* Rb2UI4F2 [C2/m]: r2SCAN+U modulus of the U atomic spin moment with SO coupling 1.48 μ_B, total spin magnetic moment with spin-orbit coupling 1.91 μB per formula unit
* CrYbTeO6 [#163]: r2SCAN+U modulus of the Yb atomic spin moment with SO coupling 0.82 μ_B, modulus of the Cr atomic spin moment with SO coupling 2.39 μ_B
* potassium lanthanum neptunium sulfide K2LaNpS4 [#10]: r2SCAN+rVV10 modulus of the Np atomic spin moment with SO coupling 3.51 μ_B
* CoSb2O4 [#84]: r2SCAN+U modulus of the Co atomic spin moment with SO coupling 2.61 μ_B